Calculations on the surface reaction cyclo[CH(SiH₃)CHCHCHCH]* → (C5H5)* + SiH₃* over the Si-terminated (111) plane of CoSi₂ with rev-vdW-DF2 yield a transition-state Si–C bond length for the bond being broken of 2.28 Å, a magnitude of the imaginary frequency at the transition state in the rigid-slab approximation of 234 cm^-1, a transition-state net Bader charge of the adsorbate of -0.37 e and a change in forward activation energy on including zero-point energy of -0.05 eV.

Calculations on the band of the rock of CH3 bonded to Si (mixed with the wag of SiH2 bonded to C and Si; Si-C stretch of CH3 bonded to Si; the lower in wavenumber of 2 such; one mode per cell) at the reacting site before the step SiH2CH3* → SiH* + CH4(g) (at two bonded surface atoms (Si-SiH2CH3 and Si-H)) on Si(110) surface with all other sites capped by H (computational cell 1.3 nm² in area) with PBEsol (remark: not checked against measurements; rough, from few k-points) yield a sum of the two in-plane components of the infrared intensity per cell of 16 km/mol.

Calculations on RhI(g) + e⁻ → Rh⁻(g) + I(g) with ωB97M-V//ωB97X-D3(BJ) (remark: not checked against measurements; includes a large, rough spin-orbit shift; an atom's spin-orbit lowering may be too small) yield a 0 K thermochemical threshold energy of 1.74 eV.

Calculations on ZrCp(NMe2)3 adsorbed on bare cubic TaN(100), distorted (molecular adsorption, coverage 0.65 nm⁻²) with r²SCAN+rVV10 (remark: the thin slab distorts; the surface is metastable, as it has a lower form) yield a shortest N-Ta bond length between adsorbate and surface of 2.30 Å, a shortest Zr-N bond length between adsorbate and surface of 2.11 Å, a maximum change in Zr–N bond length upon adsorption of 0.336 Å, a maximum change in Zr–C bond length upon adsorption of 0.128 Å and a maximum change in C–N bond length upon adsorption of 0.028 Å.

With ωB97X-D3(BJ), we obtain for gaseous BH2(SMe)⁺ (doublet, cation of: (methanethiolato)borane) a distance from the boron centre to a ligand hydrogen atom of 1.188 Å, a B-S internuclear distance of 1.857 Å, a H–B–H valence angle of 127 degrees and a bond angle ∠(H–B–S) of 116 degrees.

Calculations on W vacancy in amorphous Ni₅₅W₄₅ (mean of the per-site values) with r²SCAN (remark: not checked against measurements; a learned potential made the glass; only 1 site gave a value; sites were chosen for an easy hop of the host's atom) yield a jump barrier of a neighbouring W atom into the vacant site of 0.96 eV.

Calculations on the mean line of the regular O atoms inside the amorphous HfO2 in a stack of a-HfO₂/a-InGa₃Zn₂O₈ stack with HSE06 ΔSCF (remark: one small model of the interface; includes this model's interface dipole) yield an O 1s binding energy shift relative to the average inside the amorphous InGa₃Zn₂O₈ of -0.86 eV.

With RPBE-D3//r²SCAN+rVV10, we obtain for pyridine adsorbed on bare Si0.5Ge0.5(100), with buckled dimers (p(2×2)) (coverage 0.82 per nm², intact) (remark: the same calculation in r2SCAN+rVV10 missed its lab check; one random arrangement of the alloy) an adsorption energy, negative when adsorption is favourable of -1.52 eV.